DFT results

Compound	System	Method	Remark	Segregation energy from layer 9 to the surface layer, negative if favorable [eV]	Segregation energy from the ninth to the third atomic layer (between the dimer rows), negative if favourable [eV]	Segregation energy to the 3rd atomic layer from the 9th, under a dimer row (negative = energetically favored) [eV]	Segregation energy from layer 9 to the outermost layer with the H at that surface site desorbed as ½ H₂, negative if favored [eV]
H-covered 3C-SiC(001)-2×1	neutral As atom on Si's site, 1.52 nm² cell	rev-vdW-DF2//r2SCAN+rVV10	r2SCAN+rVV10 missed its lab check; a carrier lies partly on the slab's underside	-0.63	0.13	0.24	-2.43